the gas-phase reaction HN(CH3)2 + Si(NH2)4 → NH3 + Si(NH2)3(N(CH3)2), second reactant: a molecular model of an amino group; surface modeled: silicon nitride by PW6B95-D3(BJ)//ωB97X-D3(BJ) (remark: not checked against measurements) -> reaction enthalpy at 298 K 2.0 kJ/mol
In-Zn-O in the amorphous phase (In:Zn at. ratio 2:1), In atom (with a share of the trapped electrons; neighbours O at 2.16, 2.17, 2.31 and 2.36 Å; nearest metal In at 3.04 Å; 2.89 Å from the defect) at interstitial H (charge -1; as a hydroxyl; nearest metals In at 2.3 Å, Zn at 2.3 Å, In at 2.4 Å, In at 2.5 Å and In at 2.9 Å) by HSE06 on r2SCAN geometries (remark: such values missed their lab check, which had only other elements; a learned potential made the glass; it may ionize in a larger cell; metals trap two of the electrons, and in HSE06 such forms are almost never as stable as charge +1; includes a lasting rearrangement of the glass) -> quadrupole coupling C_Q of ¹¹⁵In 229 MHz, field-gradient asymmetry η 0.58
gaseous RhOCl(CO) by ωB97M-V//ωB97X-D3(BJ) (remark: the singlet is spin-contaminated, so the true gap may be twice this) -> energy of the singlet relative to the triplet 29.1 kJ/mol
InP, B in an interstitial position (B<sub>i</sub>), growth conditions chosen to minimise the dopant's formation energy, B chemical potential -0.28 eV referenced to the element by r2SCAN+rVV10 with HSE06 band edges (remark: a lower state may be missing; not checked against measurements) -> formation energy with Fermi level in mid gap 3.63 eV
vacancy-compensated La-doped ZrO<sub>2</sub> (monoclinic, P21/c) with 6.25% La on cation sites and 1.56% vacancies on O sites, fully relaxed, single Zr<sub>30</sub>La<sub>2</sub>O<sub>63</sub> SQS by DFT (LDA) (remark: not checked against measurements) -> energy relative to the polar Pca21 phase -13.7 meV per formula unit
H<sub>2</sub>S on the (001) face of fluorinated monoclinic HfO<sub>2</sub> with 7.6 bridging F/nm², adsorbed as the whole molecule, 0.95 per square nanometre by r2SCAN+rVV10 (remark: one of several forms of this termination; the surface is metastable, as it has a lower form) -> shortest bond from adsorbate S to surface Hf 2.79 Å, shortest hydrogen bond (S-H···O, from the adsorbate's H to the acceptor) 1.98 Å, largest change in S-H bond length on adsorption 0.021 Å
CsCl-type RuAl(110) with one C adatom per surface cell, 101 Å² surface supercell by DFT-r2SCAN -> mean Ru-C bond length between added atoms and the substrate 1.84 Å
interstitial H in amorphous In-Ga-Zn-O with an In:Ga:Zn atomic ratio of 3:1:2, charge state -1, H–Zn bonds 1.65 and 1.75 Å, H–In bond 2.28 Å, shortest H–O distance 2.49 Å by DFT-r2SCAN (remark: a learned potential made the glass; this method's wavenumbers just missed their lab check) -> highest harmonic wavenumber of H 1653 cm-1, Bader charge of H -0.46 e
isolated Pd adatom on Ta(110), no chemical reaction with the support by DFT-PBEsol (remark: the same calculation in r2SCAN+rVV10 missed its lab check) -> binding energy against the free atom (positive if bound) 5.37 eV
reaction Co(tmeda)Cl* → CoCl* + tmeda* on Co/Si-terminated CoSi(100) precovered with 15.4 Si per nm², 1.56 nm² cell, tmeda: tetramethylethylenediamine by RPBE//rev-vdW-DF2 (remark: this method puts whole depositions too far uphill; the surface itself rearranges; an adsorbed state may be short-lived; the layer rearranges into a higher form than its reference, and a lower one may exist; the layer is metastable) -> reaction energy (each species adsorbed separately) 0.18 eV
underdense amorphous InGaZnO<sub>4</sub> of density 4.75 g/cm³, In atom (bonded to 6 O; 3.83 Å from the defect) at an O vacancy (charge 0; the missing O was bonded to 2 Ga and 1 Zn; nearest metals Zn at 1.3 Å, Ga at 1.6 Å, Ga at 1.7 Å, Ga at 3.5 Å and In at 3.8 Å) by HSE06 on r2SCAN geometries (remark: such values missed their lab check, which had only other elements; a learned potential made the glass) -> quadrupole coupling C_Q of ¹¹⁵In 94 MHz
gaseous GaH2(NMe3), name: dihydrido(trimethylamine)gallium by ωB97M-V//ωB97X-D3(BJ) -> Ga 4p share of the orbital emptied by vertical ionization 59 %, Ga 4s share of the orbital emptied by vertical ionization 18 %, H 1s share of the orbital emptied by vertical ionization 14 %, share of the orbital emptied by vertical ionization that lies outside the free atoms' occupied shells 7 %, root-mean-square radius of the orbital emptied by vertical ionization 1.8 Å
bare Mo(110), ordered monolayer of the phosphonic acid C12H27O3P (R-PO(OH)2 → RPO3* + H2, R = dodecyl) by BEEF-vdW on rev-vdW-DF2 geometries (remark: this kind of calculation missed its lab check) -> packing density with the lowest energy per molecule (out of 3.58, 4.09 and 4.77) 3.58 molecules/nm²
a-TiO2 (4.1 OH nm⁻²) with adsorbed Mo(CO)5 formed from Mo(CO)6 by release of CO, reaction Mo(CO)5* + H2 → Mo(CO)5(H2) (which leaves the surface), supercell area of 1.46 nm² by rev-vdW-DF2//r2SCAN+rVV10 (remark: not checked against measurements; one patch of a glass that a learned potential made) -> activation barrier (from the adsorbed state) 0.70 eV, transition-state energy (relative to the separated reactants) 0.64 eV, reaction energy (from the separated reactants to the adsorbed products) 0.13 eV, reaction energy (from the separated reactants to the separated products) 0.69 eV, desorption energy of the gaseous product 0.55 eV
SiClF adsorbed on Co/Si-terminated CoSi2(110) by RPBE//rev-vdW-DF2 (remark: the same calculation in rev-vdW-DF2 missed its lab check) -> formation energy (against HF(g), SiH4(g), HCl(g) and H2(g)) -2.01 eV
GaN, antisite N on the Ga sublattice (N<sub>Ga</sub>), lowest-energy structure taken separately for each charge by DFT-HSE06 (remark: not checked against measurements) -> change in formation energy at a hydrostatic volume change of -1.5% (charge 0) -122 meV, change in formation energy at a hydrostatic volume change of +1.5% (charge 0) 111 meV, change in formation energy at -2% biaxial strain in the (001) plane (charge 0) -757 meV, change in formation energy at +2% biaxial strain in the (001) plane (charge 0) 604 meV, change in formation energy at -1% strain under uniaxial stress along [100] in the most favourable orientation (charge 0) -120 meV, change in formation energy at +1% strain under uniaxial stress along [100] in the most favourable orientation (charge 0) 112 meV
CH3C(C)CH adsorbed on Rh(111) by RPBE//rev-vdW-DF2 (remark: the same calculation in rev-vdW-DF2 missed its lab check) -> formation energy (against CH4(g) and H2(g)) 4.83 eV
the aqueous cleavage of the Si-H bond of Si(SiH3)(SnH3)(OH)-H (a cluster model of SiGeSn) by water, 3 further explicit waters, in pure water, direct path with no adduct by PBE0-D3(BJ)/SMD//B3LYP-D4 (remark: this method missed its lab check) -> Gibbs energy barrier at 25 °C (largest rise from the reactants or any minimum reached first) 101.3 kJ/mol, log10 of the Eyring rate per bond in s⁻¹ (25 °C, in pure water) -5.0
amorphous SiO<sub>2</sub> with 4.1 OH/nm², reaction [C4H9O3P]H* + Hf(MeCp)2Me(OMe) → [C4H9O3P]Hf(MeCp)2(OMe)* + CH4 (Hf(MeCp)2Me(OMe) = methoxo(methyl)bis(methylcyclopentadienyl)hafnium) at a full inhibitor layer of butylphosphonic acid (bound by BuPO3H2 + OH* → PC4H10O3* + H2O; 3.4 per nm²), less one molecule per cell,, 1.45 nm² surface unit cell by ωB97M-V//r2SCAN+rVV10 (remark: not checked against measurements; from a constrained structure, not a true saddle; one patch of a glass that a learned potential made; the slab has a lower form; the true top may be higher) -> transition-state energy (relative to the separated reactants) -0.48 eV, activation barrier (from the adsorbed state) 0.52 eV
amorphous multicomponent oxide with In, Ga and Zn cations in a mole ratio of 1:4:1, Ga atom (bonded to 4 O; 2.95 Å from the defect) at an O vacancy holding one H (charge +1; as H on metal; the missing O was bonded to 3 Ga; nearest metals Ga at 1.8 Å, Ga at 2.3 Å, Ga at 2.8 Å, Ga at 3.0 Å and Ga at 3.1 Å) by DFT-r2SCAN (remark: such values missed their lab check; a learned potential made the glass) -> quadrupole coupling C_Q of ⁷¹Ga 23.2 MHz, field-gradient asymmetry η 0.64
gamma-BeCu by r2SCAN + Boltzmann transport with electron-phonon scattering (remark: this method missed its lab check) -> phonon-limited resistivity at 295 K 3.84 μΩ cm, electron mean free path at 295 K, as ρλ over the phonon-limited resistivity 16.5 nm
wurtzite GaN with La on 16.7% of the cation sites, (0001) film at +3% biaxial strain, one quasi-random Ga40La8N48 cell, uniform polarization reversal through the layered hexagonal structure by DFT-r2SCAN (remark: the same calculation in r2SCAN+rVV10 missed its lab check; real films switch at far lower fields) -> intrinsic coercive field from the path's steepest slope (forward) 31.6 MV/cm, intrinsic coercive field from the path's steepest slope (backward) 31.6 MV/cm
Si(100)-(2×1), with one F on each dimer atom, etch step (*Ge)(*Si)(*SiF)SiF + HF(g) → (*Ge)(*SiF)SiF2 + *SiH (HF breaking the Si-Si back bond; Ge in place of one of the site's Si neighbours), 1.18 nm² cell by HSE06-D3(BJ)//r2SCAN+rVV10 with a ωB97M-V cluster correction (remark: not checked against measurements) -> adsorption energy before reaction (negative if bound) -0.36 eV, reaction energy (from the separated reactants to the product) -0.80 eV
hydroxylated (0001) surface of α-Al<sub>2</sub>O<sub>3</sub> with a bridging OH density of 15.3 nm⁻², F atom (bonded to Hf) of intact adsorbed HfF4, surface coverage 0.73 nm⁻² by PBEsol ΔSCF on r2SCAN+rVV10 geometries (remark: its lab check passed, but had no case like this) -> core-level F 1s binding energy (from the vacuum level of the adsorbate-free surface, calibrated to one measured line) 687.58 eV
In-Ga-O in the amorphous phase (In:Ga at. ratio 1:1), In atom (bonded to 5 O; 3.50 Å from the defect) at interstitial H (charge +1; as a hydroxyl; nearest metals In at 2.7 Å, Ga at 2.7 Å, In at 2.7 Å, Ga at 2.8 Å and In at 2.9 Å) by LAK on r2SCAN geometries (remark: such values missed their lab check, which had only other elements; a learned potential made the glass; includes a lasting rearrangement of the glass) -> quadrupole coupling C_Q of ¹¹⁵In 279 MHz
vacancy-compensated Ga-doped Hf<sub>0.5</sub>Zr<sub>0.5</sub>O<sub>2</sub> (monoclinic, P21/c) with 12.5% Ga on cation sites and 3.12% vacancies on O sites, fully relaxed, single Hf<sub>14</sub>Zr<sub>14</sub>Ga<sub>4</sub>O<sub>62</sub> SQS by r2SCAN+rVV10 -> effective coordination number of Ga 5.0, mean bond length of Ga 1.957 Å, effective coordination number of Hf 6.6, mean bond length of Hf 2.119 Å, effective coordination number of Zr 6.4, mean bond length of Zr 2.124 Å
gas-phase dissociative ionization e⁻ + HfMeCl → HfMe⁺ + Cl + 2 e⁻ by B2GP-PLYP-D3(BJ)//ωB97X-D3(BJ) (remark: not checked against measurements) -> thermochemical threshold energy at 0 K 11.59 eV
gaseous Ru(cod)(CO)⁻, doublet, anion of: carbonyl(1,5-cyclooctadiene)ruthenium by ωB97X-D3(BJ) -> Hirshfeld charge on the Ru atom 0.21 e, Hirshfeld charge on the 1,5-cyclooctadiene ligand -0.83 e, Hirshfeld charge on the carbonyl ligand -0.39 e, Hirshfeld spin population on the Ru atom 0.69, Hirshfeld spin population on the 1,5-cyclooctadiene ligand 0.14, Hirshfeld spin population on the carbonyl ligand 0.17
As<sub>2</sub>Se<sub>3</sub> in C2/m, monoclinic, Se-site Sb (Sb<sub>Se</sub>), at the 4i position with 3 As nearest neighbours at 2.58 Å on average by r2SCAN+rVV10 -> Bader charge of the Sb atom (defect charge +3) 0.79 e, Bader charge of the Sb atom (defect charge +1) 0.63 e, Bader charge of the Sb atom (defect charge -1) 0.27 e
single NH<sub>3</sub> molecule on suspended graphene with a one-ring hexavacancy whose 6 edge carbons are substituted by oxygen, noncovalently adsorbed by r2SCAN+rVV10 -> distance of its centre of mass from the sheet's mid-plane 1.91 Å, lateral distance of its centre of mass from the defect's centre 0.17 Å, angle between the line from the molecule's N to the mean of its H and the normal that points away from the sheet 132 degrees, Bader charge of the molecule 0.00 e, shortest distance from the molecule's H to the sheet's O 2.42 Å, longest N-H bond length in the molecule 1.017 Å
V_OH defect (one H inside an O vacancy) in a-In-Ga-Zn-O with In:Ga:Zn = 5:1:3 by HISS (remark: a learned potential made the glass; not checked against measurements; leaves out sites that trap nothing; some of its traps are shallow in r2SCAN, and may ionise in a larger cell) -> standard deviation over sites of the transition level (+1/-1) 0.29 eV, standard deviation over sites of the transition level (+1/-1, after any downhill hop at each charge) 0.31 eV
a-HfAl<sub>2</sub>O<sub>5</sub>, reaction Al-O + HF → Al-F + H-O of one molecule with one Al-O bond, attack on Al bonded to 5 O, cleaving one typical 1.82 Å bond to O that links 3 Al, at 98° and 132° to that bond by r2SCAN+rVV10 (remark: this method missed its lab check on reaction energies; a learned potential made the glass; other bonds change too; the search is unsure in glasses with a metal; the molecule splits at another bond first; the attacked bond doesn't fully break) -> reaction energy (from the free gas and the empty glass, negative if favourable) -0.38 eV